At the PBEsol + Kubo-Greenwood level, Ru randomly substituted for Al in ruthenium aluminide (RuAl) in Pm-3m, #221 (24% Al-site defects, equivalent to 11.8 in every 100 lattice sites, spins initialized ferromagnetically, lattice vibrations neglected, direction-averaged) (remark: some moments ended antiparallel, which may not be the lowest order) shows a residual resistivity of one spin channel alone (spin parallel to the starting moments) of 270 μΩ cm and a residual resistivity of one spin channel alone (spin antiparallel to the starting moments) of 260 μΩ cm.